Simulation summary

Pb₂TiTaO₆ (space group P4/mmm) by PBE -> heat of formation -2.29 eV/atom
GdPdPb₂ (space group Cmcm) by PBE+U -> heat of formation -0.39 eV/atom
AuAgIn₆ (space group R-3m) by LAK (remark: doubtful: it includes the strain energy of another functional's geometry) -> heat of formation -0.01 eV/atom
Ga₂CO (space group P-6m2) by LDA -> heat of formation -0.50 eV/atom
HfNb₃O₈ (space group I-42m) by PBEsol -> heat of formation -2.75 eV/atom
Cd₆S₃Se₂Te (space group P3m1) by MACE-MPA-0 (machine-learned potential) -> heat of formation -0.59 eV/atom
Na₃BiMn₂O₆ (space group Fddd) by PBE+U -> heat of formation -1.84 eV/atom
Sn5Ge3O8 (space group Cm) by rVV10 -> heat of formation -1.35 eV/atom